Computed values

Crystal & Space group & Functional & Mg quadrupolar coupling constant CQ (absolute value) [MHz] & Highest NQR transition frequency for Mg [MHz] \\
\hline
Sr-Mg-Zn compound Sr2Mg2Zn3 & C2/m & DFT (r2SCAN) & 3.85 & 1.04 \\